DFT results

crystal	symmetry	method	result
AgAuGa2S4	I-4	DFT-r2SCAN	m<sub>h</sub>* (ab plane) 1.2 m0; hole effective mass along the c axis 0.56 m0
Zr<sub>6</sub>GaBi<sub>2</sub>	#189	DFT-r2SCAN	electric field gradient V<sub>zz</sub> at Ga -6.38 ×10²¹ V/m²; quadrupole asymmetry parameter for gallium 0.00; Ga quadrupolar coupling magnitude 26.4 MHz; highest ν<sub>NQR</sub>(Ga) 13.2 MHz; electric field gradient V<sub>zz</sub> at Bi 6.80 ×10²¹ V/m²; quadrupole asymmetry parameter for bismuth 0.00
CaIr<sub>2</sub>Zn<sub>9</sub>	#141	DFT-r2SCAN	absorption cross section per unit volume of a small sphere in water from 400 to 700 nm 16 μm²/μm³; absorption cross section per unit volume of a small sphere in water from 700 to 1350 nm 4.3 μm²/μm³
Ta<sub>4</sub>GeB	#124	DFT-r2SCAN	electric field gradient V<sub>zz</sub> at Ta 10.5 ×10²¹ V/m²; quadrupole asymmetry parameter for tantalum 0.18; Ta quadrupolar coupling magnitude 804 MHz; highest ν<sub>NQR</sub>(Ta) 172 MHz; electric field gradient V<sub>zz</sub> at Ge 12.0 ×10²¹ V/m²; quadrupole asymmetry parameter for germanium 0.00
CoNi<sub>5</sub>	#187	DFT-r2SCAN	nearest-neighbour spacing d(Co–Co) 2.46 Å; nearest-neighbour spacing d(Ni–Ni) 2.46 Å
VFeCo2	R-3m	DFT-r2SCAN	nearest-neighbour bond length d(V–Co) 2.44 Å; nearest-neighbour spacing d(Fe–Fe) 2.51 Å; nearest-neighbour bond length d(V–Fe) 2.51 Å
LiTl<sub>3</sub>Te<sub>2</sub>	#72	r2SCAN+rVV10	E_above_hull 68 meV atom⁻¹; cohesion energy 2.76 eV/atom; theoretical density 7.64 g/cm3; formation energy with SOC -0.434 eV/atom
Cs<sub>3</sub>OF	#11	r2SCAN+rVV10 shifted to the HSE06 gap	theoretical E<sub>onset</sub> − E<sub>g</sub> 0.34 eV; photon energy at which the direct absorption coefficient reaches 10 μm⁻¹ 3.54 eV; direct absorption coefficient at 589 nm 0.00 per μm; photovoltaic efficiency limit of a 0.5 μm film from direct optical transitions 4.9 %